1. BaGaBi2 (space group Cmcm): r2SCAN+rVV10 (remark: with most of the surface rearranged) weighted surface energy of the Wulff shape 0.40 J/m², area fraction of the dominant facet family in the Wulff shape 35 %, Wulff shape flatness 1.31, elongation of the crystal's equilibrium form 1.29, particle sphericity from the Wulff construction 0.91, formation energy of a 5 nm nanoparticle -0.409 eV atom⁻¹
2. Nb$_5$Mo (space group No. 12): r2SCAN+rVV10 weighted surface energy of the Wulff shape 2.74 J/m², Wulff shape flatness 1.01, elongation of the crystal's equilibrium form 1.01, particle sphericity from the Wulff construction 0.95, formation energy of a 5 nm nanoparticle 0.333 eV atom⁻¹
3. Sc$_2$InSe$_4$ (space group No. 12): r2SCAN+rVV10 weighted surface energy of the Wulff shape 0.52 J/m², area fraction of the dominant facet family in the Wulff shape 28 %, Wulff shape flatness 1.187, elongation of the crystal's equilibrium form 1.29, particle sphericity from the Wulff construction 0.91, formation energy of a 5 nm nanoparticle -1.424 eV atom⁻¹
4. Zr$_3$PdGa$_3$ (space group No. 63): r2SCAN meta-GGA weighted surface energy of the Wulff shape 1.724 J/m², area fraction of the dominant facet family in the Wulff shape 18 %, Wulff shape flatness 1.01, elongation of the crystal's equilibrium form 1.06, particle sphericity from the Wulff construction 0.96, formation energy of a 5 nm nanoparticle -0.447 eV atom⁻¹
5. Pt2B (space group Pnnm): r2SCAN meta-GGA weighted surface energy of the Wulff shape 1.623 J/m², area fraction of the dominant facet family in the Wulff shape 30 %, Wulff shape flatness 1.03, elongation of the crystal's equilibrium form 1.01, particle sphericity from the Wulff construction 0.95, formation energy of a 5 nm nanoparticle -0.118 eV atom⁻¹
6. Nb$_4$AlC$_2$ (space group No. 194): r2SCAN meta-GGA weighted surface energy of the Wulff shape 2.61 J/m², area fraction of the dominant facet family in the Wulff shape 32 %, Wulff shape flatness 1, elongation of the crystal's equilibrium form 1.06, particle sphericity from the Wulff construction 0.94, formation energy of a 5 nm nanoparticle -0.302 eV atom⁻¹
7. Cu$_8$Ge$_3$ (space group No. 11): r2SCAN+rVV10 weighted surface energy of the Wulff shape 1.28 J/m², area fraction of the dominant facet family in the Wulff shape 25 %, Wulff shape flatness 1.12, elongation of the crystal's equilibrium form 1.04, formation energy of a 5 nm nanoparticle 0.158 eV atom⁻¹
8. Ti5VC3 (space group C2/m): r2SCAN meta-GGA weighted surface energy of the Wulff shape 2.06 J/m², area fraction of the dominant facet family in the Wulff shape 35.9 %, Wulff shape flatness 1.36, elongation of the crystal's equilibrium form 1.01, particle sphericity from the Wulff construction 0.88, formation energy of a 5 nm nanoparticle -0.452 eV atom⁻¹